DFT results

CoTe [I4/m] by HSE06 => average DOS within approximately ±0.2 eV of the Fermi level 0.634 states/eV per atom
Cr5Ir [P4/mmm], under biaxial strain of -1.5% in the (001) plane by AM05 => average DOS within approximately ±0.2 eV of the Fermi level 1.024 states/eV per atom